N on O's site in amorphous TeO2 (mean over sites) was studied in HSE (remark: this method failed its lab check; a learned potential made the glass), where its effective electron–electron correlation energy U (charge state 0) equals -1.03 eV. Iridium incorporated on the gallium site (Ir_Ga) in InGaZnO₄ glass (mean across sites) was studied in HSE (remark: this method failed its lab check; a learned potential made the glass), where its effective electron–electron correlation energy U (charge state +1) equals 0.93 eV, its effective electron–electron correlation energy U (charge state 0) equals 1.20 eV and its effective electron–electron correlation energy U (charge state -1) equals -0.06 eV. Within HSE, a rhenium dopant on a silicon site in glassy Si$_{40}$N$_{40}$O$_{20}$ (at.%) (arithmetic mean over sites) (remark: this method failed its lab check in oxides; a learned potential made the glass) is found to have an effective electron–electron correlation energy U (charge state 0) of 1.25 eV. Nickel in an interstitial position in glassy Si$_{33.33}$O$_{66.67}$ (at.%) (arithmetic mean over sites) was studied in HSE (remark: this method failed its lab check; a learned potential made the glass; HSE06 spreads holes too much in silica), where its effective electron–electron correlation energy U (charge state +1) equals 3.22 eV.